* Cu1 Rh2 Ti2 Zn1 (space group C2/m): r²SCAN (remark: doubtful: the cell and its end members may not have kept one structure) TiRhZn–TiRhCu mixing energy (Cmcm endmembers as reference) -5.657 meV/atom